Within TASK on r2SCAN geometries, GaAlAs2 (P-4m2) with O on 3.12% of the As sites (6.8×10²⁰ cm⁻³) (ordered alloy, periodic array of neutral dopants, at the undoped r2SCAN lattice, site symmetry m, no spin-orbit coupling) (remark: not checked against measurements; another form is close in energy, and other methods may prefer it) is found to have a Γ-valley offset from the conduction band edge in the undoped material of 0.160 eV, a doping-induced change in the conduction valley offset EΓ − Ec of -0.096 eV, an energy of the electron valley a fraction 0.94 from Γ toward M, referenced to the CBM, undoped host of 0.352 eV and a change upon doping in the energy offset from the CBM of the conduction valley at fractional position 0.94 on the path from Γ to M of 0.025 eV.
C-doped GaAlAs2 (P-4m2, 1.4×10²¹ cm⁻³, 6.25% of As sites substituted) (atomically ordered alloy, neutral dopants on a regular lattice, r2SCAN cell of the dopant-free crystal, SOC off) was studied in LAK on r2SCAN geometries (remark: not checked against measurements), where its Γ-valley offset from the conduction band edge in the undoped material equals 0.142 eV, its doping-induced change in the conduction valley offset EΓ − Ec equals -0.113 eV, its energy of the electron valley a fraction 0.94 from Γ toward M, referenced to the CBM, undoped host equals 0.247 eV and its change upon doping in the energy offset from the CBM of the conduction valley at fractional position 0.94 on the path from Γ to M equals 0.059 eV.